1. bilayer of GaSe-type Ga2SeTe (Te-Ga-Ga-Se from the bottom) on ZrSe2 with its upper layer shifted 7/12 of the cell's long diagonal from AbC CbbC stacking, sites lettered bottom to top, anions in capitals, strained to a common lattice, AbC AccA at 1/3: r2SCAN+rVV10 (remark: not checked against measurements; rough, as the gap is nearly or fully closed) energy relative to AbC AccA stacking 24.56 meV per unit cell, interlayer separation measured between the facing planes of atoms 3.465 Å, electrostatic potential of the top vacuum region relative to the bottom one -272.4 mV